Calculated properties

PaVO5 (Pbcm) by r2SCAN+rVV10 → energy of formation -3.22 eV per atom
Sc2NiSi (Amm2) by r2SCAN+rVV10 → energy of formation -0.69 eV per atom
PbHfS3 (Pnma) by DFT-r2SCAN → energy of formation -1.36 eV per atom
Ag3Au2 (P-1) by DFT-r2SCAN → energy of formation -0.07 eV per atom